{"compound": "gamma-copper iodide", "system": "ε_biax = -1% in the (111) plane", "method": "rSCAN", "hole effective mass (harmonic mean over directions) [m0]": 0.528, "measured": "unstrained CuI (F-43m): hole mass 1.4 m_e (from emission band temperature shift, exciton-electron collision emission)"}
{"compound": "orthorhombic ordered Mg0.4Zn0.6O", "space_group": "Imm2", "system": "+2% [100] uniaxial strain", "method": "PBE+D3(BJ)", "remark": "doubtful", "hole effective mass (harmonic mean over directions) [m0]": 1.401}
{"compound": "WMoS4", "space_group": "Pmma", "system": "at 1 GPa", "method": "r2SCAN+rVV10", "hole effective mass (harmonic mean over directions) [m0]": 0.676}
{"compound": "monoclinic ordered FeGa1.5Al1.5", "space_group": "P2/m", "system": "ε_biax = +0.5% in the (001) plane", "method": "PBE", "remark": "doubtful", "hole effective mass (harmonic mean over directions) [m0]": 1.035}
{"compound": "cubic CsSnBr3", "space_group": "Pm-3m", "method": "SCAN", "hole effective mass (harmonic mean over directions) [m0]": 0.062}
{"compound": "cubic Cs2AgYCl6", "space_group": "Fm-3m", "method": "PBEsol", "hole effective mass (harmonic mean over directions) [m0]": 0.921}
{"compound": "trigonal indium(III) phosphate", "space_group": "P3121", "system": "shear strain of +4.5% between the [1-100] and [11-20] directions", "method": "r2SCAN+rVV10", "remark": "doubtful", "hole effective mass (harmonic mean over directions) [m0]": 3.088}
{"compound": "cubic caesium hafnium iodide", "space_group": "Fm-3m", "method": "RPBE", "remark": "doubtful", "hole effective mass (harmonic mean over directions) [m0]": 0.965}
{"compound": "cubic cesium iodide", "space_group": "Fm-3m", "method": "PBEsol", "hole effective mass (harmonic mean over directions) [m0]": 1.129}
{"compound": "trigonal selenium", "space_group": "P3121", "method": "PBE+D3(BJ)", "hole effective mass (harmonic mean over directions) [m0]": 0.239, "measured": "hole mass 1.4 m_e (trigonal, density-of-states)"}
{"compound": "monoclinic ordered Ga0.5Al0.5Sb", "space_group": "Cm", "system": "ε = +1.6% along [001], all other strain components zero", "method": "LDA", "remark": "doubtful: the gap is so narrow that the bands may be inverted", "hole effective mass (harmonic mean over directions) [m0]": 0.103}
{"compound": "trigonal TiSnS4", "space_group": "P-3m1", "system": "ε_biax = +2.4% in the (0001) plane", "method": "PBE+D3(BJ)", "remark": "doubtful: the gap is so narrow that the bands may be inverted", "hole effective mass (harmonic mean over directions) [m0]": 0.605}